When ScSbS3 in No. 161 is calculated with r2SCANh, the E_form is -1.21 eV atom⁻¹.
When GeTe2S8O18F6 in P-1 is calculated with HSE06+D3, the E_form is -1.32 eV atom⁻¹.
When kyawthuite (bismuth antimonate) is calculated with r2SCAN+rVV10, the E_form is -1.59 eV atom⁻¹.
When WMoN in P-421m is calculated with GGA-PBEsol, the E_form is -0.35 eV atom⁻¹.
We ran HSE on MgIn2SiAs4 in No. 82 and found that its E_form is -0.35 eV atom⁻¹.
We ran r²SCAN on CsCl2F in No. 160 and found that its E_form is -1.52 eV atom⁻¹.
When ordered K2Te1.5S1.5 in No. 1 is calculated with r2SCAN+rVV10, the E_form is -0.93 eV atom⁻¹.
When Rb2MgI4 in No. 11 is calculated with r²SCAN, the E_form is -1.52 eV atom⁻¹.